Computed values

crystal; symmetry; system; functional; remark; result
wurtzite AlN; P63mc; O on N's site next to a vacancy of Al, charge 0, spin 1, about Cs symmetry, nucleus: Al with 4 N at 1.87 to 1.89 Å, 1.87 Å from the atom with the most spin, mean of 2 alike, the higher in isotropic coupling's size of 2 such; HSE06; the isotropic part lacks core polarization; "smallest-magnitude principal value of the ²⁷Al hyperfine tensor -12.8 MHz; intermediate-magnitude principal value of the ²⁷Al hyperfine tensor -14.5 MHz; aluminum-27 A-tensor principal value with the largest magnitude -14.7 MHz"
free-standing ZrO2 slab (parent phase: tetragonal P42/nmc, orientation: (112), cation layers: 8); -; indexed on a 3.6 × 3.6 × 5.2 Å cell, with 2 H2O taken up on each face per 37 Å² cell; one-shot HSE06 on r2SCAN+rVV10 orbitals and geometries; "this method missed its lab check; it may have no barrier to the lower form; sensitive to the arrangement of H; only metastable; the k-mesh can miss a band edge"; IP (bulk VBM, average of both sides) 7.70 eV
one Mn atom on free-standing pristine monolayer 1H-WSe2; -; where it lands, in a periodic sheet of 81 atoms; HSE06+rVV10 on r2SCAN+rVV10 geometries; -; "E_HOMO − E_vac (atom side) -3.88 eV; LUMO energy referenced to vacuum at the atom-bearing face -3.44 eV"
gas-phase ion-pair formation e⁻ + Hdmamp → (CH3)2NCHC(CH3)2OH⁺ + H⁻ + e⁻; -; parent molecule: 1-dimethylamino-2-methyl-2-propanol; B2GP-PLYP-D3(BJ)//ωB97X-D3(BJ); not checked against measurements; Eth (thermochemical, 0 K) 8.42 eV